Computed values

Ge11SiC4 (space group Pm), neutral Si interstitial, 48-atom cell, from the pure elements
functional: AM05
remark: doubtful: it includes the strain energy of another functional's geometry
formation energy: 2.72 eV

tetragonal YSc2Rh3 intermetallic (space group P4/mmm), neutral Va_Rh center (13-fold site), vs. pure elements, 24 atoms/cell
functional: r²SCAN
formation energy: 2.18 eV

tetragonal Sc3Ni2Ga intermetallic (space group P4/mmm), Mn_Ni center, 1/8 substitution
functional: TM
remark: doubtful: it includes the strain energy of another functional's geometry
substitution energy: 1.06 eV

monoclinic CaLa2ZrO6 (calcium lanthanum zirconium oxide) (space group P21/c), F_O center (site 3 of 3), 1/24 substitution
functional: r2SCAN+D3(BJ)
net spin moment of the cell: 1 μB
largest spin moment on one atom: 0.278 μB

W5Mo3 (space group Pmm2)
functional: r²SCAN
lattice constant a: 3.157 Å
lattice constant b: 4.475 Å
lattice constant c: 8.947 Å

tetragonal Ba8La intermetallic (space group I4/mmm), (100) surface, slab thickness = 19.0 Å
functional: HSE06
remark: doubtful: it includes the strain energy of another functional's geometry
surface energy: 0.37 J/m²

rock-salt MgSe (space group Fm-3m), Mn substituting for Mg, 1 in 27
functional: r²SCAN
substitution energy: 1.13 eV

cubic LaPt intermetallic (space group Fm-3m), (110) surface, slab thickness = 12.6 Å
functional: sX-LDA
calculated band gap: 0.00 eV
measured: bulk LaPt (Cmcm): band gap = 0 eV (a metal, no gap)

L12 Fe3Pt (space group Pm-3m), Si_Pt center, 1/8 substitution
functional: PBEsol
substitution energy: -0.95 eV

orthorhombic PdSe2 (palladium selenide) (space group Pbca), Ru_Pd center, 1/8 substitution
functional: PET-MAD-S 1.6 (machine-learned potential)
substitution energy: -0.34 eV

HgZn5Se3Te3 (space group P3m1), P substituting for Se (site 2 of 3), 1 in 12
functional: PBEsol
substitution energy: 1.63 eV

monoclinic Ag4Al3 intermetallic (space group C2/m)
functional: OFR2
density of states within about 0.2 eV of the Fermi level: 0.293 states/eV per atom

monoclinic Nb3CoBi intermetallic (space group P21/m)
functional: PBEsol+DMFT
largest lasting moment of a d shell in the paramagnet: 0.152 μB
largest instantaneous moment of a d shell: 1.777 μB
mass enhancement of the quasiparticles: 1.176

orthorhombic WP, Br_P center, 1/16 substitution
functional: r2SCAN-L
remark: doubtful: it includes the strain energy of another functional's geometry
substitution energy: 3.73 eV

tetragonal LaNb2Al4 intermetallic (space group I4/mmm), substitutional vanadium impurity at the niobium site, 1/8 substitution
functional: PBEsol
density of states within about 0.4 eV of the Fermi level: 0.720 states/eV per atom

tetragonal Co2Ni5Ir intermetallic (space group I4/mmm)
functional: PBEsol
remark: doubtful: the cell and its end members may not have kept one structure
energy of mixing from CoIr3 and CoNi3 in the Pm-3m structure: 4.985 meV/atom

orthorhombic ZrSnS3Se (space group Imm2), neutral Va_Sn center, vs. pure elements, 24 atoms/cell
functional: PBEsol
formation energy: 2.73 eV

tetragonal Ti4Mo intermetallic (space group I4/m), (100) surface, slab thickness = 3.6 Å
functional: r2SCAN+rVV10
surface energy: 2.55 J/m²

tetragonal PdAg2 intermetallic (space group I4/mmm)
functional: HSE06
calculated band gap: 0.00 eV

Hf2TiSiC4 (space group P3m1), (11-20) surface, 6.8 Å film
functional: r²SCAN
calculated smallest direct gap: 1.023 eV

monoclinic WSb2S(110) (space group C2/m), slab thickness = 12.5 Å
functional: N12
ionization energy: 4.23 eV

MgZr intermetallic, (001)-oriented slab, ≈10-Å-thick layer, film plane {100} in the underlying cubic frame, outermost Mg exchanged for Cd
functional: LDA
density of states within about 0.2 eV of the Fermi level: 1.250 states/eV per atom

trigonal La3P2S(11-20) (space group P-3m1), slab thickness = 4.2 Å
functional: MACE-MPA-0 (machine-learned potential)
surface energy: 0.96 J/m²

CaGe2O5 (space group Pbam), Zn substituting for Ge (6-fold site), 1 in 8
functional: r2SCANh
calculated widest gap near the Fermi level: 2.978 eV
calculated gap between filled and empty levels: 0.627 eV
net spin moment of the cell: 2 μB
largest spin moment on one atom: 0.452 μB